Simulation summary

According to r2SCAN+rVV10, monoclinic ditellurium pentoxide (P2_1) has a depth of the hole polaron level of 1.67 eV and a hole self-trapping energy of 0.41 eV.